Simulation summary

At the ωB97X-D3(BJ) level, gaseous SeCl(NiPr2)⁻ (doublet, in loosely held pieces, anion of: chloro(diisopropylamido)selenium) shows a r(Se-Cl) of 6.110 Å and a r(Se-N) of 1.777 Å.